Calculated properties

crystal & space group & case & theory & remark & result & observed \\
\hline
SrAg$_{2}$Sn$_{3}$ & P6/mmm & - & MS0 & - & volume per atom 25.8 Å^3/atom & - \\
DyNiAl$_{2}$ & Cmcm & - & r²SCAN & - & electronic DOS in a window of about ±0.2 eV centered on the Fermi energy 0.932 states/eV per atom; degree of spin polarisation around E$_{F}$ -64.16 %; largest local spin magnetic moment μ$_{spin}$ 4.837 μB & - \\
CdZn6Se7 & R3m & - & r2SCAN+D3(BJ) & - & electron band mass 0.12 m_e & - \\
FeInO$_{4}$ & P2$_{1}$/c & - & PBEsol+DMFT & - & computed E$_{g}$ 0.87 eV & - \\
In$_{2}$Al$_{3}$P$_{5}$ & R3m & - & GFN1-xTB (tight binding) & - & elastic stiffness coefficient c$_{44}$ 26.52 GPa; Voigt-Reuss-Hill Poisson ratio ν$_{VRH}$ 0.307; H$_{V}$ (empirical estimate) 4.585 GPa; longitudinal acoustic velocity (polycrystalline average) 5.744 km/s; v$_{t}$ (polycrystal) 3.030 km/s; Debye temperature derived from elastic moduli 352.8 K & - \\
chalcopyrite CdGeP2 & I-42d & - & MVS & - & computed direct gap E$_{g}$,dir 1.891 eV & band gap = 1.8 eV \\
Au2GaTe3 & Cc & - & WC & - & electronic DOS in a window of about ±0.4 eV centered on the Fermi energy 0.374 states/eV per atom & - \\
BaIrPb & P4/nmm & - & PBEsol+SOC & - & electronic DOS in a window of about ±0.2 eV centered on the Fermi energy 0.810 states/eV per atom & - \\
MgLa$_{3}$O & Pm$\bar{3}$m & -1% uniaxial deformation along [001] & r²SCAN & - & electronic DOS in a window of about ±0.2 eV centered on the Fermi energy 0.720 states/eV per atom; strain energy 0.767 meV atom⁻¹; uniaxial stress (+ tensile, − compressive) -0.880 GPa & - \\
K$_{2}$CdSiSe$_{4}$ & I$\bar{4}$2m & - & PET-MAD-S 1.6 (machine-learned potential) & without LO-TO splitting & highest optical phonon frequency at Γ 423 1/cm & - \\
SnMoSe$_{4}$ & C2/m & - & revTPSS & - & electronic DOS in a window of about ±0.2 eV centered on the Fermi energy 0.616 states/eV per atom & - \\
Pd$_{4}$CuAgSn$_{2}$ & P4/nmm & - & r²SCAN & - & ρ 10.75 g/cm^3; mean NN distance 2.738 angstrom; cell parameter a 4.453 angstrom; c 13.00 angstrom; avg. NN distance at the Cu site (8 neighbors) 2.712 angstrom & - \\
tI16-B$_{2}$CO & - & - & MS2 & - & computed E$_{g}$ 3.46 eV & - \\
Mn$_{2}$MoN & R$\bar{3}$m & - & PET-OMat-S (machine-learned potential) & not the ground state & Voigt–Reuss–Hill shear modulus 36.08 GPa; Young's modulus (Voigt–Reuss–Hill average) 100.7 GPa; E − E(P$\bar{6}$m2) 64.93 meV atom⁻¹; Voigt-Reuss-Hill Poisson ratio ν$_{VRH}$ 0.396; longitudinal acoustic velocity (polycrystalline average) 5.082 km/s; v$_{t}$ (polycrystal) 2.111 km/s & - \\
Nb$_{2}$Ti$_{4}$Co$_{3}$ & P$\bar{3}$m1 & - & r²SCAN & - & total magnetic moment per atom 0.31 μ_B/atom & - \\
MoCo3Si4 & R3 & - & PET-OMat-S (machine-learned potential) & - & lowest zone-centre optic mode frequency (negative when imaginary) 149.3 1/cm & - \\